formula & system & functional & lowest Γ-point phonon frequency excluding acoustic modes (imaginary reported as negative) [cm^-1] \\
\hline
Heusler MnCo₂Ge & under 10 GPa & AM05 & 245.9 \\